First-principles data

| Compound | Space group | Functional | Remark | Energy of mixing from AcCdPO and AcCdAsO in the P4/nmm structure [meV/atom] |
|---|---|---|---|---|
| Cd4Ac4AsP3O4 | I4mm | HSE06 | doubtful: it includes the strain energy of another functional's geometry | 0.904 |